Simulation summary

Formula	System	Method	Remark	Recoil energy threshold for removal of Hf as HfF₃O [eV]
reconstructed amorphous HfO₂ with F	recoil ejection of HfF from the surface, outward normal kick, whole HfF moiety with shared ligands, anchored by 4 Hf-O, 2 Hf-F and 1 F-Hf bonds, Hf 3.49 Å below the highest atom, 1.19 nm² cell, 0 K	r²SCAN molecular dynamics	not checked against measurements; may be off, as the trajectory didn't conserve energy well; it probably has to squeeze past another atom; a weaker kick sends it skimming sideways, and might free it in the end; a learned potential made the glass; the threshold for a recoil of one of its atoms alone could be quite different	25.2